compound & space group & theory & formation enthalpy [eV atom⁻¹] \\
\hline
Cu3SnS4 & I-42m & r2SCAN & -0.4 \\
hexagonal CuTa$_3$S$_6$ & P6$_3$22 & r2SCAN & -1.1 \\